Relaxed structures from a DFT study of a Si vacancy near the interface of Si3N4 on Si(111)

They can include metastable forms and reference structures, such as a clean host or a free molecule. Learned potentials proposed many of the starting structures, and made any amorphous part.

A periodic cell (H25N83Si171, charge -2), relaxed in r2SCAN:
279
Lattice="11.5491 0 0 0 13.3358 0 -0.9832 0.6514 26.3475" pbc="T T T"
Si 1.595 3.381 0.512
Si 7.406 6.496 0.477
Si 11.119 6.67 0.5
Si 3.595 6.918 0.584
Si 11.216 0.308 0.749
Si 5.255 3.591 0.716
Si 1.774 10.175 0.684
Si 5.676 10.206 0.729
Si 3.482 0.184 0.778
Si 9.307 10.229 0.95
Si 9.324 3.377 1.028
Si 7.475 0.182 1.162
Si 1.624 5.677 1.217
Si 11.303 8.988 1.302
Si 7.456 8.848 1.415
Si 3.673 9.095 1.486
Si 1.566 12.395 1.521
Si 3.466 2.377 1.601
Si 7.237 2.472 1.644
Si 9.295 5.65 1.641
Si 5.418 5.748 1.557
Si 5.45 12.404 1.577
Si 11.309 2.405 1.753
Si 9.418 12.417 1.822
Si 1.647 5.674 3.718
Si 7.421 8.976 3.824
Si 11.302 9.006 3.754
Si 5.476 5.732 3.934
Si 3.615 9.064 3.857
Si 1.616 12.401 3.905
Si 5.457 12.416 3.929
Si 3.531 2.381 3.955
Si 7.346 2.413 3.993
Si 9.316 5.685 4.006
Si 11.289 2.374 4.071
Si 9.401 12.39 4.105
Si 1.673 7.895 4.566
Si 7.395 11.248 4.636
Si 3.537 4.601 4.711
Si 11.302 4.613 4.738
Si 5.496 7.946 4.713
Si 9.369 7.938 4.654
Si 11.309 11.21 4.714
Si 3.55 11.284 4.685
Si 1.653 1.256 4.822
Si 5.447 1.287 4.791
Si 9.302 1.303 4.788
Si 7.358 4.604 4.814
Si 1.675 7.896 6.957
Si 9.348 7.928 7.016
Si 3.565 11.33 7.047
Si 7.382 11.282 7.013
Si 9.304 1.279 7.138
Si -0.248 4.575 7.127
Si 3.554 4.568 7.121
Si 5.484 7.951 7.068
Si -0.257 11.269 7.054
Si 1.676 1.276 7.183
Si 5.449 1.289 7.159
Si 7.34 4.571 7.188
Si 1.671 10.131 7.727
Si 9.324 10.171 7.738
Si -0.261 6.82 7.789
Si 7.403 6.829 7.832
Si 5.465 10.185 7.834
Si 9.315 3.496 7.912
Si 3.578 6.795 7.85
Si -0.288 13.516 7.881
Si 7.366 13.495 7.919
Si 3.578 13.507 8.024
Si 1.665 3.481 8.053
Si 5.417 3.458 8.113
Si 1.665 10.158 10.04
Si -0.264 6.832 10.132
Si 9.322 10.201 10.061
Si 3.603 6.775 10.221
Si 7.396 6.837 10.174
Si 5.472 10.208 10.195
Si -0.266 13.556 10.248
Si 9.291 3.469 10.276
Si 7.351 13.494 10.316
Si 3.58 0.36 10.403
Si 1.738 3.477 10.489
Si 5.357 3.43 10.615
Si -0.286 9.086 10.722
Si 3.54 9.022 10.848
Si 1.708 12.371 10.821
Si 9.335 5.735 10.888
Si 7.421 9.075 10.854
Si 9.342 12.39 10.904
Si 1.631 5.771 11.042
Si -0.317 2.472 11.125
Si 5.404 12.377 11.14
Si 7.4 2.363 11.229
Si 5.545 5.731 11.153
Si 3.446 2.556 12.102
Si -0.282 9.091 13.009
Si 1.658 12.424 13.133
Si 9.36 5.798 13.208
Si 3.476 9.064 13.163
Si 7.405 9.08 13.17
Si 9.371 12.357 13.226
Si 1.793 5.833 13.415
Si -0.261 2.566 13.533
Si 1.794 1.413 13.647
Si 5.583 5.749 13.569
Si 5.43 12.339 13.566
Si 7.501 2.288 13.671
Si 3.65 4.39 13.868
Si 9.368 8.04 13.879
Si -0.207 11.262 13.879
Si 5.434 8.097 14.011
Si 7.451 11.237 14.044
Si 1.527 8.075 14.079
Si 5.303 1.267 14.21
Si -0.23 5.037 14.196
Si 3.4 11.157 14.16
Si 9.585 1.085 14.306
Si 7.624 4.652 14.335
N 2.139 1.352 15.382
N 3.548 3.795 15.511
H 7.657 11.016 15.512
N 9.68 8.226 15.604
N 5.396 8.743 15.625
N 0.14 11.215 15.619
H 2.018 0.415 15.752
H 7.125 2.12 15.779
N -0.538 5.878 15.83
N 1.042 8.442 15.814
N 2.999 10.489 15.824
N 9.894 13.597 15.874
N 4.836 1.174 16.027
N 8.077 4.832 16.043
H 9.392 9.135 15.958
Si 3.413 2.174 16.149
H 6.171 8.435 16.208
Si -0.418 7.62 16.311
Si 1.328 10.123 16.317
H -0.335 3.163 16.622
Si 9.709 5.019 16.623
Si 4.305 9.607 16.62
Si -0.536 12.422 16.653
N 7.187 2.238 16.794
N 10.25 3.391 16.829
Si 3.985 4.341 17.131
Si 7.084 3.932 17.233
Si 8.805 13.356 17.198
Si 5.973 1.13 17.327
N 7.087 12.998 17.272
N 5.582 4.569 17.437
H 3.221 7.663 17.475
H 8.185 7.849 17.546
H 1.964 5.458 17.584
H 3.554 12.436 17.612
N 5.239 10.575 17.692
N 9.731 11.919 17.689
N 0.752 13.04 17.668
H 0.782 0.704 17.821
N 3.232 2.809 17.758
N 3.659 8.528 17.78
N 2.909 5.476 17.953
N 0.991 10.416 18.03
Si 6.638 11.506 18.038
N 10.846 8.156 18.059
N 9.586 5.801 18.164
Si 9.619 2.724 18.262
N 9.38 1.053 18.439
Si 9.285 7.425 18.401
N 7.879 10.363 18.539
N 3.252 12.162 18.542
N 8.144 3.618 18.635
Si 1.581 11.941 18.704
H 10.187 5.398 18.875
N 5.13 1.424 18.981
Si 0.095 9.341 19.042
H 0.158 3.508 19.125
Si 9.274 11.222 19.145
Si 4.485 11.155 19.194
Si 3.741 2.534 19.347
Si 4.441 8.375 19.28
N -0.624 2.932 19.407
N 6.136 8.12 19.367
N 5.919 12.067 19.495
H 7.329 1.056 19.552
Si 3.065 5.553 19.666
Si 7.36 9.253 19.679
Si 8.699 0.671 19.943
H 1.666 1.571 19.914
N 8.48 7.769 20.001
N 10.357 10.153 20.025
N 3.698 7.1 20.095
N 4.044 4.14 20.204
Si 7.773 4.187 20.164
Si 5.589 13.595 20.156
N 6.577 5.417 20.267
N 4.142 9.801 20.268
N 8.614 12.332 20.326
N 2.435 1.973 20.448
N 1.193 8.991 20.358
N 1.512 11.958 20.445
N 1.515 6.091 20.505
Si 6.825 7.012 20.465
Si 2.209 7.665 20.812
H 9.085 7.866 20.823
N 9.258 4.527 20.948
Si 10.363 3.173 20.976
N 9.166 1.828 21.156
N 6.757 3.247 21.229
Si 5.472 4.403 21.188
N 7.211 9.93 21.221
N 4.376 12.944 21.257
Si 1.364 10.481 21.373
N 6.558 0.67 21.572
Si 2.776 12.497 21.615
Si 7.751 11.546 21.714
N 0.313 3.908 21.781
Si 10.219 10.096 21.797
Si 0.655 5.567 21.885
Si 7.602 1.973 21.971
Si 3.775 9.633 22.031
N 6.525 7.351 22.142
Si 2.07 1.959 22.176
N 2.748 10.921 22.341
N 2.75 8.227 22.365
Si 9.415 5.034 22.538
N 10.703 6.2 22.532
N 0.158 10.426 22.53
Si 6.607 8.972 22.551
N 9.126 11.163 22.612
Si 5.489 13.137 22.565
N 2.417 13.675 22.749
N 5.159 4.988 22.848
N 9.611 8.691 22.773
N 6.536 11.895 23.009
H 2.612 5.488 23.058
N 5.083 9.55 23.07
N 0.601 1.923 23.189
N 3.324 2.693 23.226
N 8.039 5.502 23.335
N 1.69 5.874 23.262
N 9.945 3.631 23.439
Si 6.439 6.105 23.386
Si 0.092 3.526 23.493
N 7.807 1.909 23.672
Si 10.482 7.467 23.667
Si 1.981 7.532 23.77
Si 8.909 9.92 23.803
Si 3.286 1.075 24.015
Si 4.374 3.854 23.991
N 4.952 13.908 24.006
N 0.432 8.197 24.137
N 7.289 9.533 24.088
Si 5.946 10.657 24.076
Si 0.2 9.937 24.191
Si 6.346 1.531 24.559
Si 9.113 2.675 24.604
Si 0.583 1.709 24.9
N 5.591 2.992 24.858
N 10.179 10.157 24.914
Si 8.333 5.698 25.02
H 3.916 7.904 24.988
H 2.046 11.158 25.007
N 9.67 6.867 25.149
N 0.631 3.486 25.172
H 6.267 3.665 25.216
N 6.706 6.443 25.163
N 2.952 7.647 25.181
H 4.943 12.256 25.231
H 3.288 5.514 25.332
N 1.134 10.822 25.29
H 10.14 11.073 25.345
N 2.16 0.991 25.38
N 10.344 1.469 25.364
N 3.848 4.672 25.393
N 5.057 11.252 25.387
N 8.515 4.032 25.621
H 7.66 13.342 25.615
N 7.048 0.771 25.87
H 8.139 11.263 25.856

A periodic cell (H25N83Si171, charge -1, net moment 1 μB), relaxed in r2SCAN:
279
Lattice="11.5491 0 0 0 13.3358 0 -0.9832 0.6514 26.3475" pbc="T T T"
Si 1.587 3.376 0.51
Si 7.398 6.494 0.47
Si 11.112 6.669 0.5
Si 3.591 6.913 0.584
Si 11.204 0.3 0.738
Si 5.248 3.588 0.712
Si 1.768 10.17 0.676
Si 5.67 10.203 0.723
Si 3.473 0.178 0.774
Si 9.298 10.221 0.942
Si 9.313 3.375 1.016
Si 7.466 0.178 1.156
Si 1.617 5.672 1.209
Si 11.295 8.983 1.29
Si 7.447 8.841 1.408
Si 3.667 9.088 1.475
Si 1.553 12.385 1.501
Si 3.459 2.371 1.59
Si 7.227 2.469 1.633
Si 9.278 5.646 1.632
Si 5.412 5.743 1.554
Si 5.443 12.4 1.57
Si 11.293 2.398 1.734
Si 9.407 12.408 1.813
Si 1.629 5.66 3.704
Si 11.285 8.984 3.744
Si 3.602 9.038 3.839
Si 7.407 8.962 3.817
Si 3.513 2.367 3.94
Si 5.458 5.717 3.928
Si 1.593 12.376 3.877
Si 5.443 12.401 3.92
Si 7.328 2.4 3.98
Si 11.259 2.361 4.044
Si 9.275 5.672 3.993
Si 9.384 12.373 4.095
Si 1.658 7.878 4.556
Si 9.351 7.919 4.648
Si 7.379 11.232 4.627
Si 3.531 11.257 4.643
Si 3.52 4.585 4.697
Si 11.263 4.605 4.688
Si 5.483 7.93 4.706
Si 11.29 11.187 4.698
Si 1.622 1.234 4.767
Si 5.431 1.276 4.772
Si 9.28 1.286 4.772
Si 7.323 4.581 4.826
Si 1.657 7.868 6.949
Si 9.326 7.9 7.013
Si 11.27 11.238 7.036
Si 3.54 11.272 6.992
Si 7.365 11.259 7.004
Si 1.632 1.248 7.109
Si 5.426 1.261 7.139
Si 9.279 1.257 7.12
Si 3.518 4.543 7.105
Si 11.234 4.569 7.056
Si 5.468 7.928 7.062
Si 7.286 4.536 7.215
Si 1.649 10.103 7.716
Si 9.304 10.143 7.728
Si -0.279 6.792 7.776
Si 3.564 6.769 7.842
Si 7.379 6.8 7.835
Si 5.446 10.166 7.82
Si 11.235 13.486 7.85
Si 1.583 3.465 7.931
Si 9.282 3.474 7.893
Si 3.535 13.453 7.902
Si 7.346 13.474 7.904
Si 5.345 3.404 8.153
Si 1.655 10.141 10.03
Si -0.238 6.769 10.121
Si 9.317 10.15 10.05
Si 3.504 0.345 10.231
Si 3.6 6.744 10.215
Si 7.381 6.81 10.179
Si 5.442 10.213 10.181
Si -0.303 13.524 10.218
Si 1.734 3.351 10.295
Si 9.3 3.464 10.255
Si 7.341 13.47 10.301
Si 5.346 3.361 10.726
Si -0.276 9.037 10.711
Si 3.529 9.002 10.844
Si 7.398 9.065 10.848
Si 1.679 12.368 10.808
Si 9.34 5.723 10.883
Si 9.326 12.346 10.889
Si 1.667 5.644 10.994
Si -0.298 2.441 11.078
Si 5.35 12.419 11.094
Si 7.438 2.332 11.233
Si 5.53 5.701 11.187
Si 3.888 2.519 12.697
Si -0.251 9.103 12.997
Si 1.691 12.46 13.128
Si 9.39 5.823 13.201
Si 3.495 9.07 13.157
Si 7.422 9.114 13.162
Si 9.392 12.362 13.21
Si 1.806 5.815 13.373
Si -0.214 2.583 13.491
Si 5.407 12.359 13.522
Si 5.635 5.801 13.603
Si 1.849 1.444 13.701
Si 7.579 2.319 13.665
Si 9.392 8.073 13.875
Si -0.178 11.284 13.872
Si 3.706 4.504 14.014
Si 5.465 8.14 14.017
Si 7.452 11.282 14.017
Si 1.553 8.073 14.067
Si 5.4 1.279 14.249
Si -0.209 5.044 14.196
Si 3.403 11.162 14.16
Si 9.634 1.081 14.297
Si 7.669 4.687 14.353
N 2.12 1.43 15.443
H 7.614 11.071 15.49
N 3.549 3.879 15.612
N 9.698 8.237 15.599
N 5.417 8.769 15.631
N 0.156 11.223 15.613
H 7.161 2.157 15.785
N -0.516 5.883 15.824
N 1.06 8.441 15.799
N 3.011 10.494 15.816
H 1.887 0.549 15.894
N 9.906 13.603 15.867
N 4.85 1.263 16.002
H 9.398 9.134 15.972
N 8.109 4.845 16.057
Si 3.403 2.242 16.203
H 6.195 8.469 16.214
Si -0.402 7.627 16.309
Si 1.341 10.124 16.312
H -0.302 3.167 16.641
Si 9.743 5.024 16.637
Si 4.314 9.615 16.627
Si -0.535 12.417 16.653
N 7.207 2.262 16.8
N 10.28 3.394 16.838
Si 4.016 4.384 17.217
Si 8.809 13.37 17.193
Si 5.983 1.164 17.332
Si 7.114 3.953 17.255
N 7.082 13.02 17.258
N 5.62 4.597 17.48
H 3.225 7.671 17.486
H 8.204 7.839 17.539
H 1.986 5.454 17.627
H 3.553 12.432 17.599
N 5.241 10.591 17.69
N 9.723 11.924 17.676
N 0.746 13.054 17.667
N 3.248 2.84 17.809
N 3.668 8.536 17.785
H 0.626 0.683 17.953
N 2.926 5.508 18.005
N 1.002 10.42 18.02
Si 6.641 11.52 18.034
N 10.859 8.166 18.05
N 9.622 5.806 18.173
Si 9.645 2.73 18.275
N 9.397 1.057 18.436
Si 9.301 7.429 18.406
N 7.878 10.371 18.529
N 3.254 12.171 18.534
N 8.173 3.627 18.645
Si 1.585 11.948 18.701
H 10.204 5.401 18.898
N 5.141 1.436 18.977
Si 0.104 9.35 19.038
H 0.177 3.509 19.149
Si 9.274 11.226 19.139
Si 4.489 11.168 19.197
Si 4.446 8.386 19.291
Si 3.753 2.548 19.388
N -0.601 2.925 19.423
N 6.14 8.124 19.363
H 7.343 1.067 19.546
N 5.926 12.08 19.489
Si 3.072 5.571 19.715
Si 7.362 9.261 19.673
Si 8.709 0.676 19.942
H 1.679 1.586 19.917
N 8.488 7.779 19.997
N 10.362 10.16 20.015
N 3.707 7.12 20.122
N 4.056 4.152 20.234
Si 7.79 4.194 20.174
Si 5.598 13.603 20.153
N 6.595 5.423 20.277
N 4.148 9.816 20.269
N 8.618 12.338 20.317
N 1.2 9.005 20.354
N 1.513 11.971 20.439
N 2.441 1.984 20.462
N 1.522 6.105 20.529
Si 6.832 7.02 20.466
Si 2.21 7.683 20.826
H 9.089 7.88 20.822
N 9.277 4.533 20.95
Si 10.376 3.173 20.993
N 9.175 1.829 21.157
N 6.771 3.251 21.231
Si 5.492 4.412 21.203
N 7.211 9.939 21.214
N 4.379 12.956 21.247
Si 1.367 10.495 21.372
N 6.564 0.674 21.565
Si 2.778 12.512 21.61
Si 7.753 11.553 21.71
N 0.331 3.914 21.793
Si 10.222 10.102 21.792
Si 0.662 5.576 21.906
Si 7.61 1.973 21.972
Si 3.776 9.648 22.035
N 6.528 7.361 22.14
Si 2.066 1.969 22.186
N 2.75 10.938 22.336
N 2.743 8.25 22.376
Si 9.42 5.042 22.54
N -0.841 6.206 22.541
Si 6.608 8.982 22.547
N 0.16 10.434 22.526
N 9.129 11.171 22.604
Si 5.49 13.144 22.56
N 2.419 13.683 22.747
N 9.614 8.698 22.77
N 5.167 4.995 22.854
N 6.537 11.902 23.004
H 2.616 5.497 23.085
N 5.085 9.559 23.069
N 0.593 1.92 23.189
N 3.321 2.701 23.232
N 8.042 5.511 23.33
N 1.694 5.886 23.281
N 9.945 3.629 23.431
Si 6.442 6.116 23.386
Si 0.092 3.524 23.499
N 7.807 1.908 23.671
Si 10.481 7.475 23.672
Si 1.98 7.545 23.779
Si 8.91 9.929 23.798
Si 3.287 1.079 24.016
Si 4.376 3.859 23.994
N 4.953 13.914 23.999
N 0.429 8.206 24.142
N 7.292 9.542 24.083
Si 5.948 10.666 24.075
Si 0.2 9.946 24.187
Si 6.345 1.534 24.557
Si 9.112 2.675 24.599
Si 0.578 1.702 24.898
N 5.592 2.995 24.859
N 10.178 10.172 24.911
Si 8.331 5.703 25.017
H 3.915 7.927 24.995
H 2.047 11.168 25.005
N 9.666 6.871 25.15
N 0.627 3.48 25.173
H 6.271 3.669 25.211
N 6.705 6.449 25.158
N 2.955 7.654 25.186
H 4.941 12.26 25.231
H 3.291 5.523 25.331
N 1.136 10.827 25.285
H 10.14 11.092 25.333
N 2.157 0.986 25.377
N 10.337 1.465 25.356
N 3.847 4.678 25.393
N 5.057 11.257 25.385
N 8.511 4.035 25.611
H 7.651 13.336 25.609
N 7.044 0.769 25.866
H 8.128 11.257 25.851

A periodic cell (H25N83Si171), relaxed in r2SCAN:
279
Lattice="11.5491 0 0 0 13.3358 0 -0.9832 0.6514 26.3475" pbc="T T T"
Si 1.588 3.377 0.506
Si 7.4 6.493 0.469
Si 11.113 6.669 0.497
Si 3.592 6.915 0.583
Si 11.201 0.299 0.732
Si 5.248 3.588 0.707
Si 1.77 10.169 0.669
Si 5.672 10.204 0.723
Si 3.472 0.176 0.771
Si 9.298 10.221 0.938
Si 9.312 3.375 1.011
Si 7.466 0.178 1.154
Si 1.619 5.673 1.204
Si 11.295 8.984 1.276
Si 7.449 8.84 1.404
Si 5.414 5.743 1.55
Si 3.668 9.09 1.473
Si 1.55 12.382 1.49
Si 3.46 2.371 1.583
Si 7.225 2.469 1.626
Si 9.281 5.646 1.631
Si 5.442 12.401 1.566
Si 11.29 2.398 1.723
Si 9.405 12.407 1.808
Si 1.631 5.66 3.697
Si 11.284 8.981 3.734
Si 3.602 9.038 3.836
Si 7.409 8.96 3.812
Si 3.512 2.366 3.93
Si 5.46 5.719 3.922
Si 1.587 12.369 3.86
Si 5.443 12.4 3.915
Si 7.327 2.403 3.971
Si 11.25 2.36 4.029
Si 9.275 5.671 3.989
Si 9.381 12.371 4.09
Si 1.658 7.878 4.549
Si 9.354 7.917 4.643
Si 7.378 11.229 4.622
Si 3.527 11.26 4.632
Si 1.613 1.229 4.73
Si 3.523 4.585 4.686
Si 11.265 4.601 4.676
Si 5.483 7.932 4.702
Si 11.286 11.183 4.689
Si 5.43 1.277 4.76
Si 9.274 1.285 4.762
Si 7.323 4.581 4.819
Si 1.658 7.864 6.941
Si 11.225 4.568 7.043
Si 9.328 7.895 7.007
Si 11.263 11.232 7.027
Si 3.534 11.261 6.981
Si 7.364 11.256 6.999
Si 1.608 1.234 7.062
Si 5.43 1.266 7.124
Si 9.27 1.256 7.109
Si 3.528 4.544 7.093
Si 5.468 7.929 7.057
Si 7.287 4.54 7.208
Si 1.643 10.101 7.71
Si 9.302 10.135 7.726
Si -0.273 6.786 7.771
Si 3.567 6.769 7.836
Si 7.38 6.804 7.834
Si 5.443 10.171 7.817
Si 3.521 13.464 7.848
Si 11.222 13.479 7.84
Si 1.586 3.448 7.875
Si 9.281 3.471 7.886
Si 7.342 13.469 7.897
Si 5.353 3.405 8.146
Si 1.652 10.133 10.022
Si 9.318 10.12 10.046
Si -0.214 6.722 10.113
Si 3.413 0.355 10.165
Si 1.683 3.272 10.228
Si 9.295 3.479 10.245
Si 3.616 6.736 10.207
Si 7.377 6.827 10.175
Si 5.409 10.249 10.175
Si -0.35 13.507 10.208
Si 7.331 13.47 10.292
Si 5.368 3.36 10.723
Si -0.26 9.005 10.717
Si 1.628 12.364 10.821
Si 9.342 5.734 10.889
Si 3.523 9.001 10.851
Si 7.38 9.088 10.855
Si 9.304 12.315 10.897
Si 1.72 5.585 11.001
Si -0.325 2.409 11.097
Si 5.316 12.487 11.102
Si 7.457 2.322 11.241
Si 5.545 5.701 11.195
Si 3.923 2.529 12.753
Si -0.248 9.101 12.999
Si 1.688 12.465 13.139
Si 9.394 5.828 13.205
Si 3.496 9.069 13.163
Si 7.421 9.12 13.167
Si 9.387 12.36 13.216
Si 1.813 5.803 13.377
Si -0.209 2.584 13.507
Si 5.391 12.372 13.525
Si 5.647 5.804 13.61
Si 1.858 1.448 13.716
Si 7.589 2.321 13.674
Si 9.393 8.078 13.879
Si -0.18 11.284 13.879
Si 3.719 4.519 14.042
Si 5.467 8.145 14.023
Si 7.442 11.29 14.013
Si 1.555 8.073 14.071
Si -0.209 5.048 14.204
Si 3.398 11.16 14.166
Si 9.64 1.077 14.307
Si 5.415 1.281 14.278
Si 7.679 4.689 14.362
N 2.127 1.438 15.452
H 7.582 11.091 15.488
N 3.554 3.887 15.627
N 9.701 8.239 15.599
N 5.418 8.766 15.636
N 0.158 11.22 15.614
H 7.167 2.156 15.793
N -0.513 5.883 15.824
N 1.063 8.438 15.798
N 3.013 10.492 15.815
H 1.86 0.576 15.923
N 9.907 13.599 15.868
N 4.856 1.271 16.014
H 9.391 9.128 15.983
N 8.118 4.843 16.061
Si 3.408 2.249 16.22
H 6.195 8.464 16.22
Si -0.401 7.629 16.316
Si 1.344 10.122 16.317
Si 9.751 5.021 16.647
Si 4.316 9.615 16.635
H -0.285 3.178 16.668
Si -0.533 12.412 16.66
N 7.214 2.263 16.806
N 10.289 3.391 16.84
Si 4.023 4.39 17.235
Si 8.811 13.369 17.199
Si 5.99 1.167 17.349
Si 7.122 3.954 17.263
N 7.084 13.021 17.261
N 5.629 4.601 17.482
H 3.227 7.669 17.492
H 8.21 7.837 17.539
H 1.99 5.449 17.637
H 3.555 12.436 17.601
N 5.242 10.594 17.69
N 9.723 11.921 17.676
N 0.748 13.058 17.666
N 3.253 2.845 17.82
N 3.668 8.536 17.788
H 0.595 0.674 17.98
N 2.93 5.513 18.012
N 10.862 8.168 18.049
N 1.004 10.421 18.02
Si 6.642 11.52 18.038
N 9.631 5.808 18.177
Si 9.651 2.729 18.28
N 9.404 1.056 18.438
Si 9.304 7.429 18.412
N 7.879 10.37 18.529
N 3.256 12.172 18.534
N 8.18 3.628 18.648
Si 1.588 11.95 18.704
H 10.187 5.392 18.917
N 5.145 1.438 18.983
Si 0.107 9.351 19.041
Si 9.274 11.224 19.142
H 0.178 3.518 19.157
Si 4.489 11.17 19.2
Si 4.447 8.387 19.296
Si 3.754 2.549 19.4
N -0.595 2.923 19.426
N 6.142 8.124 19.363
H 7.348 1.069 19.546
N 5.926 12.081 19.49
Si 3.074 5.574 19.724
Si 7.363 9.262 19.676
Si 8.714 0.676 19.946
H 1.675 1.601 19.917
N 8.49 7.78 19.999
N 10.363 10.159 20.015
N 3.71 7.122 20.129
N 4.06 4.153 20.238
Si 7.793 4.193 20.178
Si 5.599 13.603 20.158
N 6.598 5.423 20.279
N 4.149 9.818 20.271
N 8.62 12.337 20.318
N 1.203 9.007 20.354
N 1.513 11.973 20.439
N 2.441 1.985 20.465
N 1.524 6.107 20.532
Si 6.833 7.02 20.467
Si 2.211 7.685 20.83
H 9.09 7.88 20.826
N 9.282 4.534 20.949
Si 10.379 3.172 20.998
N 9.178 1.829 21.16
N 6.774 3.249 21.232
Si 5.496 4.412 21.207
N 7.212 9.941 21.216
N 4.38 12.958 21.249
Si 1.368 10.496 21.373
N 6.569 0.672 21.567
Si 2.778 12.514 21.611
Si 7.754 11.555 21.713
N 0.335 3.915 21.794
Si 10.222 10.102 21.793
Si 0.665 5.577 21.909
Si 7.613 1.972 21.974
Si 3.777 9.65 22.038
N 6.528 7.363 22.141
Si 2.065 1.97 22.189
N 2.751 10.941 22.337
N 2.742 8.254 22.38
Si 9.422 5.044 22.54
N -0.839 6.208 22.541
Si 6.609 8.983 22.549
N 0.16 10.434 22.526
N 9.13 11.171 22.606
Si 5.492 13.144 22.563
N 2.42 13.685 22.749
N 9.614 8.699 22.772
N 5.169 4.995 22.856
N 6.538 11.902 23.008
H 2.617 5.498 23.089
N 5.086 9.559 23.072
N 0.592 1.92 23.189
N 3.321 2.702 23.235
N 8.043 5.513 23.328
N 1.694 5.888 23.285
N 9.946 3.631 23.43
Si 6.443 6.118 23.386
Si 0.093 3.525 23.499
N 7.806 1.91 23.672
Si 10.482 7.476 23.672
Si 1.98 7.547 23.782
Si 8.911 9.93 23.8
Si 3.288 1.08 24.016
Si 4.377 3.86 23.994
N 4.954 13.915 24.002
N 0.429 8.207 24.147
N 7.293 9.542 24.086
Si 5.95 10.666 24.077
Si 0.201 9.947 24.186
Si 6.345 1.536 24.558
Si 9.112 2.676 24.596
Si 0.577 1.701 24.896
N 5.592 2.998 24.863
N 10.18 10.177 24.914
Si 8.332 5.703 25.012
H 3.915 7.934 24.995
H 2.05 11.17 24.999
N 9.666 6.871 25.15
N 0.627 3.48 25.173
H 6.274 3.672 25.208
N 6.707 6.449 25.159
N 2.956 7.657 25.188
H 4.939 12.261 25.231
H 3.291 5.526 25.329
N 1.141 10.825 25.282
H 10.143 11.106 25.318
N 2.156 0.985 25.377
N 10.337 1.464 25.354
N 3.846 4.681 25.392
N 5.058 11.258 25.387
N 8.51 4.036 25.609
H 7.647 13.334 25.606
H 8.124 11.258 25.848
N 7.045 0.769 25.867
